Simulation summary

1. tetragonal Ag1 W4 (space group I4/m), Cu substitutional on Ag (CuAg), site fraction 1/5: BEEF-vdW density of states within about 0.4 eV of the Fermi level 0.813 states/eV per atom
2. Ge1 Se2 Sn1, neutral Ge vacancy (VGe) (site 1 of 2) in a sheet, supercell size: 32 atoms: DFT-r2SCAN (remark: doubtful: the moment doesn't fit the electron count, so bands are partly filled on this k-mesh) calculated widest gap near the Fermi level 0.966 eV, calculated gap between filled and empty levels 0.000 eV
3. triclinic Au1 C8 Si7 (space group P1), middle one of the dopant pairs: DFT (LDA) (remark: doubtful: it includes the strain energy of another functional's geometry) interaction energy of the pair (negative for attraction) -0.571 eV
4. orthorhombic O8 Ti3 W1 (space group Immm): DFT-PBEsol (remark: doubtful) shear modulus (Hill average) 103.0 GPa, Young's modulus (Hill average) 269.5 GPa, Poisson's ratio (Hill average) 0.308, longitudinal speed of sound in a polycrystal 7.897 km/s, transverse speed of sound in a polycrystal 4.161 km/s, elastic Debye temperature 630.7 K
5. monoclinic Al6 As4 P1 Sb1 (space group Pm): DFT-r2SCAN lattice constant a 7.012 Å, lattice constant b 4.050 Å, lattice constant c 9.919 Å
6. rhombohedral C4 V3 Zr1 (space group R-3m): DFT-HSE06 density of states within about 0.4 eV of the Fermi level 0.362 states/eV per atom
7. trigonal Al6 Au3 Co1 (space group P3m1), (11-20) face, 8.5 Å slab: DFT-PBEsol work function 4.7 eV
8. tetragonal La1 Ni1 O4 Sr1 (space group I4mm), Co substitutional on Ni (CoNi), site fraction 1/5: DFT-r2SCAN (remark: doubtful: the average over energy may be far from the value at the Fermi level itself, and can even change the other way) density of states within about 0.4 eV of the Fermi level 0.186 states/eV per atom, spin polarisation near the Fermi level 41.73 %